{"formula": "rocksalt-structured Al0.67Sc0.33N with substitutional Y at a cation fraction of 8.33%", "case": "zero external stress, random alloy modelled by one Al28Sc16Y4N48 SQS", "xc": "HSE06 on r²SCAN+rVV10 geometries", "remark": "not checked against measurements", "highest occupied level relative to that of the wurtzite phase, aligned at the anions [eV]": 1.07, "ΔEc relative to wurtzite (anion-aligned) [eV]": -1.13}
{"formula": "bilayer of WSSe (S-W-Se from the bottom) on MoSSe (S-Mo-Se from the bottom) in AbA BcB stacking", "case": "stacking sequence read from the bottom up, capital letters denote anions, lattice-matched by strain", "xc": "rev-vdW-DF2", "remark": "not checked against measurements; sensitive to the choice of valence shells", "interlayer separation measured between the facing planes of atoms [Å]": 3.086}
{"formula": "Ta2AlC", "sg": "P63/mmc", "case": "Cu migration by the vacancy mechanism, on Al's site, paired with a vacancy of Al", "xc": "r2SCAN", "magnetic moment of Cu in the lowest-energy state [Bohr magnetons]": 0.0, "defect-induced volume change upon relaxation, lowest-energy state [Å³]": -1.7, "shortest Cu-Ta distance in the lowest-energy state [Å]": 2.83, "shortest Cu-Al distance in the lowest-energy state [Å]": 2.96}
{"formula": "gas-phase reaction SeCl(hmds) → SeCl + hmds", "case": "hmds: bis(trimethylsilyl)amido", "xc": "ωB97M-V//PBE0-D3(BJ)", "remark": "not checked against measurements", "BDE at 298 K [kJ/mol]": 276.1, "ΔG_rxn at 298 K and 1 bar [kJ/mol]": 220, "ΔG_rxn at 500 K and 1 bar [kJ/mol]": 181, "ΔG_rxn at 700 K and 1 bar [kJ/mol]": 142}
{"formula": "gas-phase DEA channel H3PO4 + e⁻ → PO(OH)2⁻ + OH", "case": "parent molecule: phosphoric acid", "xc": "B2GP-PLYP-D3(BJ)//ωB97X-D3(BJ)", "remark": "not checked against measurements", "thermochemical onset at 0 K [eV]": 2.76}
{"formula": "reaction MoO2Cl2* + SiH3* → MoO2Cl* + SiH3Cl* on Si-terminated hexagonal MoSi2(10-11)", "xc": "harmonic transition-state theory on rev-vdW-DF2", "remark": "this method missed its lab check on barriers; further bonds break past the saddle", "common logarithm of the rate constant of the forward reaction in s⁻¹ per site, at 200 °C and unit coverages": 1.9, "common logarithm of the rate constant of the forward reaction in s⁻¹ per site, at 300 °C and unit coverages": 3.7, "common logarithm of the rate constant of the forward reaction in s⁻¹ per site, at 400 °C and unit coverages": 5.0, "log10 of the reverse rate constant in s⁻¹ at 300 °C, per site at unit coverages": 6.9}
{"formula": "β-Si3N4(0001) with 6.0 NH2 and 6.0 NH per nm²", "case": "reaction N-H* + SiMe3(NMe2) → N-SiMe3* + HNMe2 (first ligand exchange), 1.50 nm² cell", "xc": "r²SCAN+rVV10", "product-state bond length of the newly formed Si–N bond [Å]": 1.72}
{"formula": "(111)-oriented TiN with O on every N site of the next growth layer and H attached to one of every three such O atoms", "case": "O atom (bonded to Ru) of intact adsorbed RuO4, adsorbed at a surface density of 1.08 × 10¹⁴ per cm²", "xc": "r²SCAN+rVV10", "remark": "an idealized termination; partly dissociated, with a bond stretched by over 18%; a bond of the surface opens", "bonded O–Ru distance [Å]": 1.64, "Δz above the uppermost heavy atom of the adsorbate-free surface [Å]": 5.0}
{"formula": "amorphous WO3 with 4.1 OH per nm² (a model of tungsten's native oxide)", "case": "reaction O-H* + Hf(NMe2)4 → O-Hf(NMe2)3* + HNMe2 (Hf(NMe2)4 = tetrakis(dimethylamido)hafnium) at a full inhibitor layer of (dimethylamino)trimethylsilane (bound by SiMe3(NMe2) + H* → SiC3H9* + C2H7N; 2.7 per nm²), 1.46 nm² cell", "xc": "HSE06-D3(BJ)//r²SCAN+rVV10", "remark": "not checked against measurements; a surface atom is drawn up, over an unknown barrier; from a constrained structure, not a true saddle; one patch of a glass that a learned potential made; the true top may be higher", "saddle-point energy relative to the isolated reactants [eV]": 2.13, "activation barrier relative to the adsorbed state [eV]": 2.89, "inhibitor-induced shift in transition-state energy (inhibited minus uninhibited surface, each at its best site) [eV]": 3.38}
{"formula": "the gas-phase abstraction SiH3N(CH3)2 + CH3 → SiH2N(CH3)2 + CH4", "xc": "transition-state theory with Eckart tunneling on ωB97M-V//ωB97X-D3(BJ)", "log10 rate constant (cm3 molecule-1 s-1, 100 °C, high-P limit)": -16.8, "log10 rate constant (cm3 molecule-1 s-1, 200 °C, high-P limit)": -15.9, "log10 rate constant (cm3 molecule-1 s-1, 300 °C, high-P limit)": -15.3, "log10 rate constant (cm3 molecule-1 s-1, 400 °C, high-P limit)": -14.8}
{"formula": "substitutional Se on the S site in freestanding 1T-HfS2 monolayer", "xc": "HSE06", "remark": "a lower bound, as the guest's own compounds aren't counted; not checked against measurements", "E_form (neutral, Hf-rich, solid Se reservoir) [eV]": -2.32, "E_form (neutral, S-rich, solid Se reservoir) [eV]": 0.34}
{"formula": "the aqueous cleavage of the W-O bond of WO2(OH)-OWO2OH (a cluster model of WO3) by OH⁻", "case": "3 further explicit waters, etchant at 1 mol/L, hydrolysis", "xc": "ωB97M-V/C-PCM//B3LYP-D4", "remark": "this method missed its lab check; the change with temperature is unreliable; the metal has fewer neighbors than in many solids, so may react far more easily than its film; the metal may hold too few waters; ωB97M-V's barriers on metals are below measured ones; forms with a further bridge, which can be much lower, were left out", "lg(k/s⁻¹) per bond from Eyring theory at 80 °C and c(etchant) = 1 mol/L": 3.3}
{"formula": "slab model of the monoclinic HfO2 (111) surface (P21/c, free-standing, 5 cation layers)", "case": "49 Å² surface cell, 3 NH3 added to each of the top and bottom faces", "xc": "r²SCAN+rVV10", "remark": "not checked against measurements", "average bond length in cation layer 1 from the surface (averaged over both surfaces) [Å]": 2.131, "average bond length in cation layer 2 from the surface (averaged over both surfaces) [Å]": 2.123, "average bond length in cation layer 3 from the surface (averaged over both surfaces) [Å]": 2.124}
{"formula": "gaseous MoCl4(OEt)", "case": "name: tetrachloro(ethoxo)molybdenum", "xc": "binary-encounter-Bethe (BEB) theory on Hartree-Fock orbitals with an ωB97M-V threshold", "remark": "not checked against measurements; its ionization threshold is unsure; Hartree-Fock's electronic state may differ from DFT's", "electron-impact ionisation rate coefficient for Maxwellian electrons at kT = 2 eV [m³/s]": 3.5e-16, "electron-impact ionisation rate coefficient for Maxwellian electrons at kT = 3 eV [m³/s]": 3.3e-15, "electron-impact ionisation rate coefficient for Maxwellian electrons at kT = 5 eV [m³/s]": 2.5e-14, "electron-impact ionisation rate coefficient for Maxwellian electrons at kT = 10 eV [m³/s]": 1.4e-13}
{"formula": "gaseous CH3CF2", "case": "name: 1,1-difluoroethyl radical", "xc": "ωB97X-D3(BJ)", "r(C–F) [Å]": 1.338, "carbon–carbon distance [Å]": 1.490, "shortest C–H bond distance [Å]": 1.090, "longest C–H bond length [Å]": 1.097}
{"formula": "SiMeCl3 adsorbed on bare α-Al2O3(0001)", "case": "coverage 0.73 per nm², reacted: split into SiCH3Cl2 (on Al and O) and Cl (on Al), 1 Si-Cl bond opened", "xc": "HSE06-D3//r²SCAN+rVV10", "remark": "not checked against measurements; other products may be lower", "adsorption energy of the reacted state relative to the gas-phase molecule (negative if exothermic) [eV]": -2.70}